Al₂MgSe₄ (No. 164), gap: HSE06, wavelength: 589, thickness: 500
functional: r2SCAN+rVV10
calculated Kane energy of the transition across the least direct gap: 0.81 eV

SnInLiP₂S (No. 29), gap: HSE06, wavelength: 589, thickness: 500
functional: r²SCAN
calculated Kane energy of the transition across the least direct gap: 2.59 eV

MgV2Se3 (P63/mcm), gap: HSE06, wavelength: 589, thickness: 500
functional: r2SCAN+rVV10
calculated Kane energy of the transition across the least direct gap: 0.03 eV